{"compound": "Pt3Hg3Mg2", "space_group": "Pm", "method": "PET-OMat-S (machine-learned potential)", "incompressibility [GPa]": 45}
{"compound": "trigonal Te", "space_group": "P3121", "observed": "bulk modulus 23.3 GPa (298 K)", "method": "GGA-PBE", "incompressibility [GPa]": 21}